First-principles data

| Crystal | System | Theory | Remark | (-2/-3) charge transition level above the VBM of Si$_{0.25}$Ge$_{0.75}$ [eV] | Trap level (-2/-3) below E$_C$ of Si$_{0.25}$Ge$_{0.75}$ [eV] | Fermi level above the amorphous SiO$_2$ VBM at which charge states -2 and -3 have equal formation energy [eV] | Thermodynamic transition level (-2/-3), energy below the conduction band minimum of amorphous SiO$_2$ [eV] |
|---|---|---|---|---|---|---|---|
| a Ge vacancy near the interface of SiO2 on relaxed Si0.25Ge0.75(001) | 4.7 Å into the Si0.25Ge0.75 from interface 2, at a site bonded to 3 Ge + 1 Si | DFT-HSE06 | one site in one model; one charge is only metastable; includes a wider rearrangement of the stack; not converged with the cell's size; a broken-symmetry spin state; this method missed its lab check | 0.88 | -0.05 | 5.25 | 2.22 |